Computed values

AlMo3 (#71), (0 1 0)-oriented surface, 6.6 Å film; revPBE; density of states within about 0.2 eV of the Fermi level: 0.903 states/eV per atom
Al2SeS (R3m), sheet, 1 layer; PBE+rVV10L; ionization energy: 6.03 eV
S3SeSn2 (#164), 2D sheet, 1 layer; LDA; electron affinity: 5.56 eV
GaAl2PAs2 (P3m1), (11-20) surface, 7.9 Å film; PBE0@PBE; calculated band gap: 2.44 eV
Al3Mg (#194); CHGNet 0.3.0 (machine-learned potential); volume: 17.8 Å³/atom
hcp Ru (P63/mmc), neutral Ru vacancy, 36-atom cell; r²SCAN; mean outward shift of the defect site's first shell of neighbours: -0.002 Å; largest shift of a host atom: 0.026 Å
C40 MoSi2, Sb atom occupying a Si lattice site, 1 in 18; r²SCAN; calculated gap between filled and empty levels: 0.000 eV
Bi2Ni3Sn2 (#12), (0 0 1)-oriented surface, 5.2 Å film; GGA-PBEsol; mean distance to the nearest neighbour: 2.545 Å; distance between the film's outermost nuclei: 3.176 Å; shortest distance between two atoms: 2.487 Å
AuCuSn2 (#44); PET-MAD-S 1.6 (machine-learned potential); volume: 20.9 Å³/atom
CrNaSe2 (#166), Te atom occupying a Se lattice site, 1 in 14; HSE; calculated widest gap near the Fermi level: 1.329 eV; calculated gap between filled and empty levels: 1.329 eV; net spin moment of the cell: 21 μB; largest spin moment on one atom: 3.071 μB
GaS, Cd atom occupying a Ga lattice site in a sheet, 1 in 18; GGA-PBEsol; lattice constant a: 3.619 Å; height between the outermost atoms: 4.670 Å; mean distance from the doped site to its 4 nearest neighbours: 2.516 Å; change in area per atom: 1.732 %
InAl5N6 (P3m1), neutral Al vacancy (site 2 of 5), 48-atom cell; LDA; mean outward shift of the defect site's first shell of neighbours: 0.175 Å; largest shift of a host atom: 0.269 Å
NbRu2Ti (#123); PET-OMat-S (machine-learned potential); formation energy: -0.46 eV/atom
O2Ru (#136), (0 0 1)-oriented surface, 7.7 Å film; PET-OMat-S (machine-learned potential); surface energy: 1.83 J/m2
β-Co, (1 1 1)-oriented surface, 6.0 Å film; EAM (force field); surface energy: 2.41 J/m2; vs measured: Co (Fm-3m): mean surface energy = 2.282 J/m² (high temperature, near melting point)
Ru3PtO8 (Cmmm), N substituting for O (site 2 of 3), 12.5% N; GGA-PBEsol; lattice constant a: 6.352 Å; lattice constant b: 6.369 Å; lattice constant c: 6.203 Å; mean distance from the doped site to its 3 nearest neighbours: 1.907 Å; change in volume per atom: 0.263 %
Ge2N8Si2SnZr (#6), B atom occupying a Ge lattice site (site 1 of 2), 1 in 6; SevenNet-l3i5 (machine-learned potential); substitution energy: 0.61 eV
SrN2 (I4/mmm), (110) surface, 13.6 Å film; GGA-PBE; mean distance to the nearest neighbour: 1.677 Å; distance between the film's outermost nuclei: 10.92 Å; shortest distance between two atoms: 1.239 Å
AlCu3, film with its surfaces parallel to the (111) planes, about 8 Å thick, with In for the outermost Al; revPBE; calculated band gap: 0.00 eV
SnGeSe2 (P21/m), sheet, 2 layers; LDA; hole mass (harmonic mean over directions): 0.233 m_e
hexagonal Na3Sb; WC; hole mass (harmonic mean over directions): 0.195 m_e
defect chalcopyrite In2Te4Zn; LDA; hole mass (harmonic mean over directions): 0.160 m_e
AgAs2CaCo (#119); SevenNet-l3i5 (machine-learned potential) (remark: not the ground state); volume: 19.1 Å³/atom
Co2FeMn (#44); MEAM (force field) (remark: without LO-TO splitting); highest zone-center phonon frequency: 320 cm-1
CGeSi2 (#160); PET-OMAD-S (machine-learned potential); formation energy: 0.29 eV/atom
cristobalite-like GeSe2 (#122), (1 1 0)-oriented surface, 8.2 Å film; optB86b-vdW (remark: doubtful: it includes the strain energy of another functional's geometry); surface energy: 0.63 J/m2
ScAlO3 (R32), Ge substituting for Al, 1 in 8; LAK; net spin moment of the cell: 1 μB; largest spin moment on one atom: 0.345 μB
HfN3Zr2 (#164), (10-10)-oriented surface, 11.2 Å film; WC; density of states within about 0.2 eV of the Fermi level: 0.362 states/eV per atom
Si2TaTi (#166), neutral Si vacancy, 28-atom cell, from the pure elements; GGA-PBEsol; formation energy: 1.60 eV
chalcopyrite AgGaS2 (#122), (1 1 0)-oriented surface, 8.0 Å film; SevenNet-0 (machine-learned potential); surface energy: 0.34 J/m2
half-Heusler BiLuPt, (1 1 0)-oriented surface, 11.5 Å film; GGA-PBE; density of states within about 0.2 eV of the Fermi level: 0.184 states/eV per atom
rocksalt CTi (#225), (1 1 0)-oriented surface, 12.3 Å film; GGA-PBE; density of states within about 0.2 eV of the Fermi level: 0.362 states/eV per atom